Calculated properties

Ga1 Mn1, (101) thin film, about 9 Å thick ({111} on the underlying cubic axes), with Al for the outermost Ga by PBE -> mean density of states in a window of roughly ±0.2 eV centred on EF 0.743 states/eV per atom, spin polarization around the Fermi energy -34.05 %, maximum atom-resolved spin moment 2.918 μB
Pd by WC -> mean density of states in a window of roughly ±0.2 eV centred on EF 2.109 states/eV per atom, Fermi velocity averaged over the Fermi surface 2.990 10⁵ m/s
Li3 Sn1 Zn1(11-20) surface (R3m), 6.8 Å film by PBEsol (remark: doubtful) -> mean density of states in a window of roughly ±0.2 eV centred on EF 0.263 states/eV per atom
B12 Y1(001) surface (Fm-3m), 11.2 Å film by r²SCAN -> mean density of states in a window of roughly ±0.2 eV centred on EF 0.157 states/eV per atom
Mn3 Sn1 (P63/mmc) by LDA (remark: doubtful) -> mean density of states in a window of roughly ±0.2 eV centred on EF 0.989 states/eV per atom, spin polarization around the Fermi energy 2.08 %
Mo2 N1(11-20) surface (R-3m), 5.8 Å film by r²SCAN -> mean density of states in a window of roughly ±0.2 eV centred on EF 0.681 states/eV per atom
Ga3 Zr1 (I4/mmm) by LDA -> mean density of states in a window of roughly ±0.2 eV centred on EF 0.283 states/eV per atom, Fermi velocity averaged over the Fermi surface 7.243 10⁵ m/s
Co2 Fe3 Pt1(110) surface (P4/mmm), 3.9 Å film by PBE -> mean density of states in a window of roughly ±0.2 eV centred on EF 0.924 states/eV per atom, spin polarization around the Fermi energy -59.90 %, maximum atom-resolved spin moment 3.004 μB
Ag1 Ta1 W3 (Cm) by r²SCAN -> mean density of states in a window of roughly ±0.2 eV centred on EF 0.598 states/eV per atom
Mo1 Si4 W1, (100) thin film, about 8 Å thick ({001} on the underlying tetragonal axes), with Al for the outermost Si by RPBE -> mean density of states in a window of roughly ±0.2 eV centred on EF 0.768 states/eV per atom
rhombohedral Sb (R-3m) by WC (remark: doubtful) -> mean density of states in a window of roughly ±0.2 eV centred on EF 0.065 states/eV per atom
cubic Mo4GaSe8(001) surface, 15.2 Å film by r²SCAN -> mean density of states in a window of roughly ±0.2 eV centred on EF 0.259 states/eV per atom, spin polarization around the Fermi energy -42.52 %, maximum atom-resolved spin moment 0.197 μB